Simulation summary

Formula, System, Theory, Remark, Segregation energy from the ninth atomic layer to the top atomic layer (negative if favourable) [eV], Segregation energy from the ninth atomic layer to the third atomic layer (under a dimer row) (negative if favourable) [eV], Segregation energy from the ninth atomic layer to the fourth atomic layer (between the dimer rows) (negative if favourable) [eV], Segregation energy from the ninth atomic layer to the fourth atomic layer (under a dimer row) (negative if favourable) [eV]
"H-covered Si(001)-2×1, strained by +3.0% in its plane", "neutral N atom on Si's site, 2.51 nm² cell", r2SCAN+rVV10, this method missed its lab check; includes a rearrangement of the surface, -0.91, -0.61, 0.23, -0.30